| Formula | Space group | System | Theory | Remark | Result |
|---|---|---|---|---|---|
| gaseous GeF2(OH)2 | - | name: difluorodihydroxygermane | G0W0@ωB97X-D3(BJ)//ωB97X-D3(BJ) | - | binding energy of occupied level 7 (counted from the highest, with levels of like energy grouped) 18.0 eV; binding energy of occupied level 8 (counted from the highest, with levels of like energy grouped) 18.3 eV |
| amorphous In-Ga-Zn-O (In:Ga:Zn = 5:1:6) | - | In atom (bonded to 6 O; 3.92 Å from the defect) at an O vacancy holding two H (charge 0; as two H on metals; the missing O was bonded to 4 Zn; nearest metals Zn at 1.9 Å, Zn at 1.9 Å, Zn at 1.9 Å, Zn at 2.2 Å and Ga at 3.5 Å) | LAK on r2SCAN geometries | such values missed their lab check, which had only other elements; a learned potential made the glass; the sign means little, as η is near 1 | quadrupole coupling C_Q of ¹¹⁵In 145 MHz |
| rutile SnO2 | P42/mnm | Si on Sn's site, charge 0, D2h symmetry, local vibrational mode: the 3rd highest of 3, in a phonon gap | r²SCAN | may lie within the host's longitudinal optical band | share of the mode's kinetic energy (on an O 1.85 Å from the defect's Si, the 4th highest in share of 4 such) 0.04; angle of the motion from the c axis (for the defect's Si) 89 degrees |
| the reaction CH3CHC* → CH2CHC* + H* on Sc/Si-terminated ScSi(010) (axes c < a < b) | - | - | harmonic transition-state theory on r2SCAN+rVV10//rev-vdW-DF2 | the same calculation in rev-vdW-DF2 missed its lab check on barriers | log10 of the forward rate constant in s⁻¹ (200 °C) 4.3; log10 of the forward rate constant in s⁻¹ (300 °C) 5.9; log10 of the forward rate constant in s⁻¹ (400 °C) 7.0; log10 of the backward rate constant in s⁻¹ (300 °C, per site at unit coverages) 4.7 |